Computed values

PBEsol predicts that Ca2TiSnO6 (space group I4/m) has a formation energy per atom of -2.78 eV/atom. PBEsol gives SnTh<sub>2</sub> (space group I4/mcm) a volume of 30.0 Å3/atom. PET-OMat-S (machine-learned potential) predicts that V<sub>3</sub>ZrSi<sub>4</sub> (space group Pm) has a compression modulus of 159 GPa. r2SCAN gives NbRbF<sub>3</sub> (space group Pm-3m) (remark: doubtful: it includes the strain energy of another functional's geometry) a formation energy per atom of -2.33 eV/atom. PBEsol predicts that delta-WC has a computed band gap of 0.00 eV. In the lab, it shows a band gap of 0 eV (a metal, no gap). PBEsol gives MnVSr<sub>3</sub>O<sub>8</sub> (space group R3m) (+1% biaxial strain parallel to (0001)) a net magnetic moment μ of 0.15 μB/atom. PBE+U gives Li4Mn5Sn3O16 (space group Cm) a formation energy per atom of -2.08 eV/atom. PBE predicts that HgCd<sub>3</sub>Te<sub>4</sub> (space group Pm) (-1.5% strain applied along the [010] axis) has a cell parameter a of 7.679 angstrom, a b lattice parameter of 4.604 angstrom, a lattice parameter c of 8.127 angstrom, a crystallographic density D<sub>x</sub> of 6.059 g/cm³, a nearest-neighbor distance averaged over all atoms of 2.852 angstrom and a minimum distance from Cd to its nearest neighbors of 2.848 angstrom. PBEsol gives In<sub>2</sub>NSb (space group Cm) (-3.6% [100] uniaxial strain, lateral dimensions fixed) a nearest-neighbor distance averaged over all atoms of 2.306 angstrom, a minimum distance from N to its nearest neighbors of 2.137 angstrom and a longest N bond length in the first coordination shell of 2.235 angstrom. PBEsol predicts that InBP<sub>2</sub> (space group R3m) (under 3 GPa) has a computed band gap of 0.00 eV. revTPSS predicts that Mg3HgSeTe3 (space group R3m) (remark: doubtful: it includes the strain energy of another functional's geometry) has a formation energy per atom of -0.76 eV/atom. PBEsol predicts that SbGa<sub>4</sub>As<sub>5</sub> (space group I-4) has a computed band gap of 0.00 eV. HSE06 predicts that GaAlN2 (space group P3m1) has a computed E<sub>g</sub> (direct) of 4.227 eV. PBE+U predicts that NiCoNaF<sub>6</sub> (space group P4<sub>2</sub>nm) has a net magnetic moment μ of 0.22 μB/atom. LDA (VWN) gives NiSi (space group Pmmn) (-1.5% strain applied along the [100] axis) a density of electronic states g(E) within roughly 0.2 eV on either side of the Fermi level of 0.272 states/eV per atom and an avg. Fermi velocity v<sub>F</sub> of 5.869 10⁵ m/s. SevenNet-0 (machine-learned potential) predicts that IrPd3GeSi3 (space group Pm) has a lowest zone-center optical phonon frequency (negative if imaginary) of 62.37 cm^-1.